- AlAgCl3Br in P1, triclinic: DFT (LDA) directional harmonic mean hole mass ⟨1/m_h*⟩⁻¹ 1.621 m₀, G_VRH 5.19 GPa, polycrystalline Young's modulus (Hill) 14.05 GPa, isotropic Poisson ratio (VRH) 0.353, aggregate compressional wave velocity V_P 2.569 km/s
- magnesium hexafluorosilicate in Fm-3m, cubic: optB88-vdW (remark: doubtful) directional harmonic mean hole mass ⟨1/m_h*⟩⁻¹ 2.922 m₀
- Al4SeS3H4 in P1, triclinic: DFT-r2SCAN (remark: doubtful) directional harmonic mean hole mass ⟨1/m_h*⟩⁻¹ 2.626 m₀
- aluminum niobate in P2/c, monoclinic: mBJ (remark: doubtful) directional harmonic mean hole mass ⟨1/m_h*⟩⁻¹ 1.758 m₀
- CdLi2SiSe3Te in Cm, monoclinic: DFT-r2SCAN directional harmonic mean hole mass ⟨1/m_h*⟩⁻¹ 1.012 m₀, ω_max(Γ) of the simulation cell 427.6 1/cm
- Hg2MgSe2Te in Cm, monoclinic: LMBJ (remark: doubtful) directional harmonic mean hole mass ⟨1/m_h*⟩⁻¹ 0.266 m₀
- Pb2MgS3 in Immm, orthorhombic: BLYP (remark: doubtful) directional harmonic mean hole mass ⟨1/m_h*⟩⁻¹ 0.310 m₀
- Ga3InTeSeS2 in Cm, monoclinic: HSE06+D3(BJ) directional harmonic mean hole mass ⟨1/m_h*⟩⁻¹ 0.294 m₀, G_VRH 20.08 GPa, polycrystalline Young's modulus (Hill) 50.31 GPa, ω_max(Γ) of the simulation cell 343.1 1/cm, mixing enthalpy with respect to Cm Ga4TeSeS2 and Cm In4TeSeS2 19.35 meV per atom, isotropic Poisson ratio (VRH) 0.252